1. MnZnAsO₆ [P-31c, no. 163]: r2SCAN+U mean on site force constant (Zn) 84 N/m, mean on site force constant (Mn) 392 N/m, mean on site force constant (As) 347 N/m, mean on site force constant (O) 231 N/m
2. ordered AgIn₀.₅Ga₀.₅TeSe [C2, no. 5]: r2SCAN+rVV10 mean on site force constant (Ag) 49 N/m, mean on site force constant (In) 125 N/m, mean on site force constant (Ga) 136 N/m, mean on site force constant (Te) 122 N/m, mean on site force constant (Se) 116 N/m
3. Sc₄Ge₂O [I4/mmm, no. 139]: r²SCAN mean on site force constant (Sc) 122 N/m, mean on site force constant (Ge) 101 N/m, mean on site force constant (O) 188 N/m
4. yttrium boride (YB) [Cmcm, no. 63]: r2SCAN+rVV10 mean on site force constant (Y) 121 N/m, mean on site force constant (B) 203 N/m
5. cadmium indium iodide (CdIn₄I₆) [P4/mnc, no. 128]: r2SCAN+rVV10 mean on site force constant (Cd) 56 N/m, mean on site force constant (In) 16 N/m, mean on site force constant (I) 38 N/m
6. Ga₂BaSb₂O₇ [R32, no. 155]: r²SCAN mean on site force constant (Ba) 76 N/m, mean on site force constant (Ga) 386 N/m, mean on site force constant (Sb) 373 N/m, mean on site force constant (O) 227 N/m
7. calcium titanium oxide (CaTi₃O₇) [Pnma, no. 62]: r²SCAN mean on site force constant (Ca) 122 N/m, mean on site force constant (Ti) 508 N/m, mean on site force constant (O) 236 N/m
8. palladium germanide (Pd₂₁Ge₈) [I4₁/a, no. 88]: r²SCAN mean on site force constant (Pd) 124 N/m, mean on site force constant (Ge) 128 N/m
9. BaO₂F₃ [P-1, no. 2]: r2SCAN+rVV10 mean on site force constant (Ba) 120 N/m, mean on site force constant (O) 476 N/m, mean on site force constant (F) 56 N/m
10. Y2VO5 [C2/c]: r2SCAN+U mean on site force constant (Y) 222 N/m, mean on site force constant (V) 508 N/m, mean on site force constant (O) 198 N/m
11. HfCoP [Pnma]: r²SCAN mean on site force constant (Hf) 241 N/m, mean on site force constant (Co) 163 N/m, mean on site force constant (P) 234 N/m
12. MnMgGe₂O₆ [C2/c, no. 15]: r2SCAN+U mean on site force constant (Mg) 149 N/m, mean on site force constant (Mn) 155 N/m, mean on site force constant (Ge) 567 N/m, mean on site force constant (O) 257 N/m
13. zirconium platinum germanide (ZrPtGe) [F-43m, no. 216]: r²SCAN mean on site force constant (Zr) 223 N/m, mean on site force constant (Pt) 194 N/m, mean on site force constant (Ge) 134 N/m
14. NaFeO2 [P41212]: r2SCAN+U mean on site force constant (Na) 61 N/m, mean on site force constant (Fe) 351 N/m, mean on site force constant (O) 202 N/m
15. DyAgTe2 [P-421m]: r2SCAN+rVV10 mean on site force constant (Ag) 35 N/m, mean on site force constant (Dy) 98 N/m, mean on site force constant (Te) 95 N/m
16. silver oxalate (AgCO₂) [P2₁/c, no. 14]: r²SCAN mean on site force constant (Ag) 73 N/m, mean on site force constant (C) 830 N/m, mean on site force constant (O) 409 N/m
17. strontium gallium tantalate (Sr₂GaTaO₆) [C2/m, no. 12]: r²SCAN mean on site force constant (Sr) 104 N/m, mean on site force constant (Ga) 265 N/m, mean on site force constant (Ta) 538 N/m, mean on site force constant (O) 203 N/m
18. copper antimony ditelluride (CuSbTe₂) [Pnma, no. 62]: r2SCAN+rVV10 mean on site force constant (Cu) 72 N/m, mean on site force constant (Sb) 81 N/m, mean on site force constant (Te) 107 N/m
19. β-zirconium nitride bromide: r2SCAN+rVV10 mean on site force constant (Zr) 302 N/m, mean on site force constant (N) 253 N/m, mean on site force constant (Br) 83 N/m
20. fcc silver: r²SCAN mean on site force constant (Ag) 79 N/m
21. low-temperature Ru₂Ge₃: r²SCAN mean on site force constant (Ru) 269 N/m, mean on site force constant (Ge) 174 N/m
22. Ca2AuAs [Fm-3m]: r²SCAN mean on site force constant (Ca) 62 N/m, mean on site force constant (Au) 29 N/m, mean on site force constant (As) 60 N/m
23. lanthanum zirconium sulfide (La₂ZrS₅) [Pnma, no. 62]: r²SCAN mean on site force constant (La) 119 N/m, mean on site force constant (Zr) 174 N/m, mean on site force constant (S) 109 N/m
24. cubic Mn₇SrO₁₂: r2SCAN+U mean on site force constant (Sr) 136 N/m, mean on site force constant (Mn) 295 N/m, mean on site force constant (O) 164 N/m
25. EuLiPS₄ [I4₁/acd, no. 142]: r²SCAN mean on site force constant (Li) 51 N/m, mean on site force constant (Eu) 60 N/m, mean on site force constant (P) 384 N/m, mean on site force constant (S) 142 N/m
26. chromium vanadium sulfide (CrVS₄) [P-6m2, no. 187]: r2SCAN+rVV10 mean on site force constant (Cr) 275 N/m, mean on site force constant (V) 272 N/m, mean on site force constant (S) 164 N/m
27. manganese zirconium selenide (MnZrSe₃) [P2₁/m, no. 11]: r2SCAN+rVV10 mean on site force constant (Mn) 71 N/m, mean on site force constant (Zr) 141 N/m, mean on site force constant (Se) 107 N/m
28. copper chromium selenide (Cu₂CrSe₄) [I-42m, no. 121]: r2SCAN+rVV10 mean on site force constant (Cu) 115 N/m, mean on site force constant (Cr) 340 N/m, mean on site force constant (Se) 149 N/m
29. Tb₃ONSe₂ [C2/m, no. 12]: r²SCAN mean on site force constant (Tb) 191 N/m, mean on site force constant (O) 162 N/m, mean on site force constant (N) 203 N/m, mean on site force constant (Se) 103 N/m
30. CsBrF6 [R-3]: r²SCAN mean on site force constant (Cs) 28 N/m, mean on site force constant (Br) 614 N/m, mean on site force constant (F) 91 N/m
31. nickel orthotellurate (Ni₃TeO₆) [R3, no. 146]: r2SCAN+U mean on site force constant (Ni) 200 N/m, mean on site force constant (Te) 696 N/m, mean on site force constant (O) 230 N/m
32. half-Heusler GaLiSi: r²SCAN mean on site force constant (Li) 44 N/m, mean on site force constant (Ga) 146 N/m, mean on site force constant (Si) 139 N/m